Calculated properties

compound, symmetry, theory, remark, energy relative to the composition-weighted average of Ta4SeS11 and Nb4SeS11 in their Pm forms [meV/atom]
Ta2Nb2SeS11, "Pm, no. 6", LDA, doubtful: it includes the strain energy of another functional's geometry, -2.093